r²SCAN+SOC run on magnesium yttrium aluminum nitride (MgY2AlN) (P4/mmm, No. 123), neutral magnesium-on-yttrium antisite (Mg_Y), 40-atom supercell, referenced to the pure elements (remark: doubtful: it includes the strain energy of another functional's geometry) finished: formation energy E_f = 1.61 eV
rMS-RPBEl run on La3GeS2 (001) (Immm, No. 71), film 18.8 angstroms in thickness finished: workfunction = 1.92 eV
GGA-PBEsol run on YScAlN3 (P3m1), neutral Y vacancy (site 2 of 2), 48-atom cell, from the pure elements finished: formation energy E_f = 8.07 eV
HISS run on HfZrC (P3m1), (11-20) surface, 6.5 Å film finished: near-Fermi-level density of states (DOS, window half-width ≈ 0.2 eV) = 0.706 states/eV per atom
GGA-PBEsol run on Sc8AsPBi6 (Immm, No. 71) finished: mean atomic volume = 24.3 Å³/atom
r²SCAN run on V2GaC (P63/mmc), Sc substituting for Ga, 1 in 8 finished: cell length a = 2.911 Å, cell parameter along the c axis = 13.04 Å, avg. dopant–NN distance (12 neighbors) = 2.862 Å, atomic volume change ΔΩ/Ω0 = 1.655 %
r²SCAN run on HfNbCN (P3m1), neutral C vacancy (next to 6 Nb), 32-atom cell, from the pure elements finished: formation energy E_f = 1.13 eV
HSE run on tantalum silicide (Ta5Si3) (Fmmm, No. 69), iron replacing silicon (Fe_Si) (10-fold site), on 1 of 12 sublattice sites finished: substitution energy E_sub = 2.14 eV
r²SCAN run on Ta3NbCo8 (Imm2) (remark: doubtful) finished: formation energy = -0.11 eV per atom
HSE run on titanium cobalt germanide (Ti4Co7Ge6) (Im-3m, No. 229), neutral interstitial oxygen atom (O_i), 34-atom supercell, referenced to the pure elements (remark: doubtful: it includes the strain energy of another functional's geometry) finished: formation energy E_f = -0.79 eV
r²SCAN run on W-Mo compound W8Mo (I4/mmm, No. 139) finished: formation energy = 0.00 eV per atom
vdW-DF2 run on yttrium scandium selenide (Y4ScSe7) (Cm, No. 8), neutral yttrium vacancy (V_Y) (site 2 of 4), 36-atom supercell finished: near-Fermi-level density of states (DOS, window half-width ≈ 0.4 eV) = 0.013 states/eV per atom
GGA-PBEsol run on SrIrZn2 (R-3m), (11-20) surface, 8.6 Å film finished: near-Fermi-level density of states (DOS, window half-width ≈ 0.2 eV) = 0.419 states/eV per atom
PET-OMAD-S (machine-learned potential) run on Al2TeSe4 (I4/m, No. 87) finished: bulk modulus K = 24 GPa
HISS+SOC run on indium gallium telluride (InGaTe3) (C2, No. 5), (100) facet, film 19.1 angstroms in thickness (remark: doubtful: the cell's symmetry or starting geometry may have kept it from a lower structure) finished: electron affinity χ = 4.48 eV
GGA-PBEsol run on Co2Ge (P4/nmm), (001) surface, 11.7 Å film finished: workfunction = 4.62 eV
HSE run on FeIr3Ga2 (P4/mmm), (101) surface, 8.5 Å film finished: net magnetization = 0.75 μ_B/atom
rVV10 run on NbTeBr3 (P2/c, No. 13), neutral interstitial copper atom (Cu_i), 40-atom supercell, referenced to the pure elements finished: formation energy E_f = 0.80 eV
r²SCAN run on indium aluminum oxide (InAlO3) (R3, No. 146), silicon replacing aluminum (Si_Al) (site 2 of 2), on 1 of 8 sublattice sites finished: substitution energy E_sub = 2.62 eV
HSE03 run on Hf5C4N (I4/m), (110) surface, 10.3 Å film finished: near-Fermi-level density of states (DOS, window half-width ≈ 0.2 eV) = 0.130 states/eV per atom
r²SCAN+rVV10 run on Ti-V-Pd compound Ti2VPd9 (P4/mmm, No. 123), neutral palladium vacancy (Vac_Pd) (site 1 of 4), 48-atom supercell, referenced to the pure elements (remark: doubtful: it includes the strain energy of another functional's geometry) finished: formation energy E_f = 2.35 eV
LDA run on Nb-Mo compound NbMo3 (Fm-3m, No. 225), (110) facet, film 11.2 angstroms in thickness finished: workfunction = 4.74 eV
LDA run on Nb-Co-Ni compound NbCo4Ni (F-43m, No. 216), neutral niobium vacancy (V_Nb), 24-atom supercell finished: near-Fermi-level density of states (DOS, window half-width ≈ 0.4 eV) = 1.537 states/eV per atom, spin polarisation in the vicinity of the Fermi level = -57.34 %, total spin magnetic moment of the cell = 21.7 μB, maximum local spin moment = 1.359 μB
GAM run on Co-Ni-Ga compound Co2NiGa3 (P4/mmm, No. 123), iridium replacing cobalt (Ir_Co), on 1 of 8 sublattice sites finished: near-Fermi-level density of states (DOS, window half-width ≈ 0.4 eV) = 0.524 states/eV per atom